First-principles data

With DFT (PBE), we obtain for W substituting for Hf (site 3 of 3) in Hf5ZrN6 (space group P-6m2) (6.67% W) a mean density of states in a window of roughly ±0.4 eV centred on E_F of 0.266 states/eV per atom.